Simulation summary

Cl on O's site in amorphous InGaZnO4 of low density (5.53 g/cm³), at an O site originally bonded to Ga at 1.86 Å, Zn at 1.94 Å, In at 2.32 Å, In at 2.40 Å
functional: HSE06 hybrid DFT
remark: a learned potential made the glass; not checked against measurements; one site in one model; a lower form of another sort isn't counted
energy of the oxygen vacancy filling reaction with half a molecule of Cl2 (defect charge 0 unfilled and +1 filled, Fermi level at the conduction band minimum, negative if favoured): -1.45 eV
energy of the oxygen vacancy filling reaction with half a molecule of Cl2 (defect charge +2 unfilled and +1 filled, Fermi level at the conduction band minimum, negative if favoured): -1.62 eV

F on O's site in amorphous In-Ga oxide (In:Ga = 1:2), at an O site originally bonded to Ga at 1.81 Å, Ga at 1.86 Å, In at 2.06 Å
functional: HSE06 (relaxed in HSE06)
remark: a learned potential made the glass; not checked against measurements; one site in one model
energy of the oxygen vacancy filling reaction with half a molecule of F2 (defect charge 0 unfilled and +1 filled, Fermi level at the conduction band minimum, negative if favoured): -3.63 eV
energy of the oxygen vacancy filling reaction with half a molecule of F2 (defect charge +2 unfilled and +1 filled, Fermi level at the conduction band minimum, negative if favoured): -4.74 eV

F on O's site in amorphous In-Ga-Zn oxide (In:Ga:Zn = 2:1:1), at an O site originally bonded to Zn at 1.94 Å, In at 2.12 Å, In at 2.14 Å, In at 2.19 Å
functional: HSE06 (relaxed in HSE06)
remark: a learned potential made the glass; not checked against measurements; one site in one model
energy of the oxygen vacancy filling reaction with half a molecule of F2 (defect charge 0 unfilled and +1 filled, Fermi level at the conduction band minimum, negative if favoured): -4.23 eV
energy of the oxygen vacancy filling reaction with half a molecule of F2 (defect charge +2 unfilled and +1 filled, Fermi level at the conduction band minimum, negative if favoured): -4.59 eV

N on O's site in amorphous In-Zn oxide (In:Zn = 2:1), at an O site originally bonded to Zn at 1.96 Å, Zn at 2.04 Å, In at 2.13 Å, In at 2.20 Å
functional: HSE06 hybrid DFT
remark: a learned potential made the glass; not checked against measurements, and a related check on crystals missed; one site in one model
energy of the oxygen vacancy filling reaction with half a molecule of N2 (defect charge 0 unfilled and -1 filled, Fermi level at the conduction band minimum, negative if favoured): 0.98 eV
energy of the oxygen vacancy filling reaction with half a molecule of N2 (defect charge +2 unfilled and -1 filled, Fermi level at the conduction band minimum, negative if favoured): 1.62 eV

chlorine substituting for oxygen in amorphous Ga2O3, site-averaged
functional: r2SCAN meta-GGA
remark: a learned potential made the glass; not checked against measurements
energy of the oxygen vacancy filling reaction with half a molecule of Cl2 (defect charge 0 unfilled and +1 filled, Fermi level at the conduction band minimum, negative if favoured): -0.84 eV
energy of the oxygen vacancy filling reaction with half a molecule of Cl2 (defect charge +2 unfilled and +1 filled, Fermi level at the conduction band minimum, negative if favoured): -2.28 eV

fluorine-on-oxygen substitutional defect in amorphous indium-gallium-zinc oxide (In:Ga:Zn molar ratio of 5:1:3), original O-site coordination: 1 Ga + 2 Zn at 1.85, 1.94 and 1.95 Å, respectively
functional: HSE06 (relaxed in HSE06)
remark: a learned potential made the glass; not checked against measurements; one site in one model
energy of the oxygen vacancy filling reaction with half a molecule of F2 (defect charge 0 unfilled and +1 filled, Fermi level at the conduction band minimum, negative if favoured): -4.48 eV
energy of the oxygen vacancy filling reaction with half a molecule of F2 (defect charge +2 unfilled and +1 filled, Fermi level at the conduction band minimum, negative if favoured): -4.30 eV

nitrogen-on-oxygen substitutional defect in amorphous indium-gallium-zinc oxide (In:Ga:Zn molar ratio of 3:2:1), O site, original bond lengths 1.82 Å (Ga), 1.88 Å (Zn), 2.14 Å (In)
functional: HISS
remark: a learned potential made the glass; not checked against measurements, and a related check on crystals missed; one site in one model
energy of the oxygen vacancy filling reaction with half a molecule of N2 (defect charge 0 unfilled and -1 filled, Fermi level at the conduction band minimum, negative if favoured): 0.37 eV
energy of the oxygen vacancy filling reaction with half a molecule of N2 (defect charge +2 unfilled and -1 filled, Fermi level at the conduction band minimum, negative if favoured): -0.28 eV

N_O in amorphous In-Ga oxide (In:Ga = 1:1), original O-site coordination: 1 Ga + 2 In at 1.83, 2.09 and 2.10 Å, respectively
functional: DD-PBE0
remark: a learned potential made the glass; not checked against measurements, and a related check on crystals missed; one site in one model
energy of the oxygen vacancy filling reaction with half a molecule of N2 (defect charge 0 unfilled and -1 filled, Fermi level at the conduction band minimum, negative if favoured): -0.11 eV
energy of the oxygen vacancy filling reaction with half a molecule of N2 (defect charge +2 unfilled and -1 filled, Fermi level at the conduction band minimum, negative if favoured): -0.28 eV

F_O in amorphous Ga-Zn oxide (Ga:Zn = 1:1), on a threefold-coordinated O site with Ga neighbors at 1.88, 1.88 and 1.97 Å in the pristine host
functional: HISS
remark: a learned potential made the glass; not checked against measurements; one site in one model
energy of the oxygen vacancy filling reaction with half a molecule of F2 (defect charge 0 unfilled and +1 filled, Fermi level at the conduction band minimum, negative if favoured): -3.80 eV
energy of the oxygen vacancy filling reaction with half a molecule of F2 (defect charge +2 unfilled and +1 filled, Fermi level at the conduction band minimum, negative if favoured): -5.28 eV

N_O in amorphous In-Zn oxide (In:Zn = 1:5), at the oxygen position bound to zinc at 1.96, 1.98 and 2.00 Å and to indium at 2.23 Å before defect formation
functional: HISS
remark: a learned potential made the glass; not checked against measurements, and a related check on crystals missed; one site in one model
energy of the oxygen vacancy filling reaction with half a molecule of N2 (defect charge 0 unfilled and -1 filled, Fermi level at the conduction band minimum, negative if favoured): -0.07 eV
energy of the oxygen vacancy filling reaction with half a molecule of N2 (defect charge +2 unfilled and -1 filled, Fermi level at the conduction band minimum, negative if favoured): -0.80 eV

nitrogen-on-oxygen substitutional defect in amorphous indium-gallium-zinc oxide (In:Ga:Zn molar ratio of 1:3:2), parent site O, CN = 4: Ga (1.82 Å), Zn (1.99, 2.00, 2.02 Å)
functional: HSE06 hybrid DFT
remark: a learned potential made the glass; not checked against measurements, and a related check on crystals missed; one site in one model
energy of the oxygen vacancy filling reaction with half a molecule of N2 (defect charge 0 unfilled and -1 filled, Fermi level at the conduction band minimum, negative if favoured): -0.03 eV
energy of the oxygen vacancy filling reaction with half a molecule of N2 (defect charge +2 unfilled and -1 filled, Fermi level at the conduction band minimum, negative if favoured): -0.42 eV

nitrogen-on-oxygen substitutional defect in amorphous indium-gallium-zinc oxide (In:Ga:Zn molar ratio of 5:1:6), O site, originally CN = 4 with r(O–In) = 1.99, 2.19, 2.20, 2.24 Å
functional: HSE06 hybrid DFT
remark: a learned potential made the glass; not checked against measurements, and a related check on crystals missed; one site in one model
energy of the oxygen vacancy filling reaction with half a molecule of N2 (defect charge 0 unfilled and -1 filled, Fermi level at the conduction band minimum, negative if favoured): 0.86 eV
energy of the oxygen vacancy filling reaction with half a molecule of N2 (defect charge +2 unfilled and -1 filled, Fermi level at the conduction band minimum, negative if favoured): 0.90 eV

F_O in amorphous Ga-Zn oxide (Ga:Zn = 5:1), on a threefold-coordinated O site with Ga neighbors at 1.83, 1.84 and 1.92 Å in the pristine host
functional: HISS
remark: a learned potential made the glass; not checked against measurements; one site in one model
energy of the oxygen vacancy filling reaction with half a molecule of F2 (defect charge 0 unfilled and +1 filled, Fermi level at the conduction band minimum, negative if favoured): -2.25 eV
energy of the oxygen vacancy filling reaction with half a molecule of F2 (defect charge +2 unfilled and +1 filled, Fermi level at the conduction band minimum, negative if favoured): -5.72 eV

fluorine-on-oxygen substitutional defect in amorphous indium-gallium-zinc oxide (In:Ga:Zn molar ratio of 2:1:3), at an O site with original Zn–O bonds of 1.98 and 2.08 Å and In–O bonds of 2.17 and 2.22 Å
functional: r2SCAN meta-GGA
remark: a learned potential made the glass; not checked against measurements; one site in one model
energy of the oxygen vacancy filling reaction with half a molecule of F2 (defect charge 0 unfilled and +1 filled, Fermi level at the conduction band minimum, negative if favoured): -5.46 eV
energy of the oxygen vacancy filling reaction with half a molecule of F2 (defect charge +2 unfilled and +1 filled, Fermi level at the conduction band minimum, negative if favoured): -4.69 eV

F_O in amorphous In-Ga oxide (In:Ga = 1:5), on a threefold-coordinated O site with Ga neighbors at 1.87, 1.91 and 1.92 Å in the pristine host
functional: HSE06 hybrid DFT
remark: a learned potential made the glass; not checked against measurements; one site in one model; includes a lasting rearrangement of the glass
energy of the oxygen vacancy filling reaction with half a molecule of F2 (defect charge 0 unfilled and +1 filled, Fermi level at the conduction band minimum, negative if favoured): -4.31 eV
energy of the oxygen vacancy filling reaction with half a molecule of F2 (defect charge +2 unfilled and +1 filled, Fermi level at the conduction band minimum, negative if favoured): -4.01 eV

F on O's site in amorphous In-Zn oxide (In:Zn = 1:2), at an O site originally bonded to Zn at 1.95 Å, In at 2.15 Å, In at 2.23 Å, Zn at 2.46 Å, In at 2.48 Å
functional: r2SCAN meta-GGA
remark: a learned potential made the glass; not checked against measurements; one site in one model
energy of the oxygen vacancy filling reaction with half a molecule of F2 (defect charge 0 unfilled and +1 filled, Fermi level at the conduction band minimum, negative if favoured): -5.29 eV
energy of the oxygen vacancy filling reaction with half a molecule of F2 (defect charge +2 unfilled and +1 filled, Fermi level at the conduction band minimum, negative if favoured): -3.25 eV